DFT results

1. an O vacancy with added H and F near the interface of amorphous HfO2 on amorphous InGaZn4O7, 0.6 Å into the amorphous InGaZn4O7 from interface 1: TASK (remark: one site in one model; shallow levels aren't counted) most stable charge state over the full E<sub>F</sub> range of the a-InGaZn<sub>4</sub>O<sub>7</sub> bandgap 2 e
2. near-interface Zn vacancy with added H in an amorphous Al<sub>2</sub>O<sub>3</sub>/amorphous InGaZn<sub>4</sub>O<sub>7</sub> stack, 2.4 Å into the amorphous InGaZn4O7 from interface 1: TASK (remark: one site in one model; shallow levels aren't counted) most stable charge state over the full E<sub>F</sub> range of the a-InGaZn<sub>4</sub>O<sub>7</sub> bandgap -1 e